{"compound": "Cs₃YTe₃", "space_group": "C2/m", "method": "r2SCAN", "shear modulus [GPa]": 4, "Young's modulus of elasticity [GPa]": 11}
{"compound": "NpRuGa₂", "space_group": "P2₁/m", "method": "r2SCAN", "mean atomic volume [A^3/atom]": 18.1}